Computed values

With PBEsol on HSE06 geometries, we obtain for the Si–Nb complex (Si_Hf–Nb_Hf) in monoclinic hafnium(IV) oxide (space group P2_1/c, no. 14) (charge 0, spin 1/2, about C1 symmetry, nucleus: O with 2 Hf at 2.04 to 2.10 Å and 1 Nb at 2.07 Å, 2.07 Å from the atom with the most spin) an isotropic ¹⁷O hyperfine coupling a of 4.07 MHz, an axial ¹⁷O hyperfine coupling b (A∥ = a + 2b) of -2.92 MHz, a quadrupole coupling eQVzz/h of ¹⁷O of -1.35 MHz and a net spin on the atom (in its Voronoi cell) of 0.033 electrons.

With r2SCAN on HSE06 geometries, we obtain for Ta on Al's site in α-Al2O3 (space group R-3c) (charge 0, spin 1, about C3 symmetry, nucleus: O with 4 Al at 1.86 to 2.00 Å, 3.22 Å from the atom with the most spin, mean of 3 alike) (remark: in a test radical the isotropic part was over 25% off the all-electron value) an isotropic ¹⁷O hyperfine coupling a of -1.58 MHz and an axial ¹⁷O hyperfine coupling b (A∥ = a + 2b) of -0.60 MHz.